{"compound": "B27 FeB", "system": "(100) plane strained biaxially by -1.2%", "method": "PBE", "total magnetic moment per atom [μB per atom]": 0.58, "observed": "unstrained FeB (FeB type, Pnma): saturation moment per atom = 0.56 μB (bulk magnetic measurements)"}
{"compound": "VTiSr2O6", "space_group": "P4/mmm, no. 123", "method": "PBE", "total magnetic moment per atom [μB per atom]": 0.08}
{"compound": "CoFeB2", "space_group": "Amm2, no. 38", "system": "+2% uniaxial deformation along [100]", "method": "PBE", "total magnetic moment per atom [μB per atom]": 0.17}
{"compound": "Bi2Mn2Ba", "space_group": "I4/mmm, no. 139", "method": "SCAN", "remark": "not the ground state", "total magnetic moment per atom [μB per atom]": 1.75}
{"compound": "Ni2Pd", "space_group": "Immm, no. 71", "system": "+0.75% uniaxial deformation along [001]", "method": "WC", "total magnetic moment per atom [μB per atom]": 0.59}
{"compound": "Ni3Cr2O8", "space_group": "Cmce, no. 64", "method": "PBE+U", "total magnetic moment per atom [μB per atom]": 0.61}
{"compound": "NiCo3", "space_group": "P2/m, no. 10", "system": "+1.5% uniaxial deformation along [001]", "method": "r²SCAN", "total magnetic moment per atom [μB per atom]": 1.48}
{"compound": "BiAlCr2", "space_group": "P21, no. 4", "system": "+3% biaxial strain parallel to (001), zero out-of-plane strain", "method": "LDA", "total magnetic moment per atom [μB per atom]": 0.50}
{"compound": "WReS4", "space_group": "P-6m2", "method": "LDA", "total magnetic moment per atom [μB per atom]": 0.00}
{"compound": "Cu2YKO4", "space_group": "Amm2, no. 38", "method": "LDA", "remark": "doubtful", "total magnetic moment per atom [μB per atom]": 0.09}
{"compound": "NiCdCl4", "space_group": "C2/m, no. 12", "system": "+1.2% uniaxial deformation along [010]", "method": "rVV10", "total magnetic moment per atom [μB per atom]": 0.33}
{"compound": "MnKSe2", "space_group": "R3m, no. 160", "method": "LDA", "remark": "not the ground state", "total magnetic moment per atom [μB per atom]": 0.96}
{"compound": "PdPt2Fe", "space_group": "P4/mmm, no. 123", "method": "LDA", "total magnetic moment per atom [μB per atom]": 1.05}
{"compound": "AuBe5-type Ni5Zr", "system": "(111) plane strained biaxially by -0.8%", "method": "PBE", "remark": "doubtful", "total magnetic moment per atom [μB per atom]": 0.09}
{"compound": "Ca4NiFe8O17", "space_group": "P1", "method": "r²SCAN", "total magnetic moment per atom [μB per atom]": 0.40}
{"compound": "AlFeBi2O6", "space_group": "Pmm2, no. 25", "system": "+2% biaxial strain parallel to (001), zero out-of-plane strain", "method": "r²SCAN+rVV10", "remark": "not the ground state", "total magnetic moment per atom [μB per atom]": 0.50}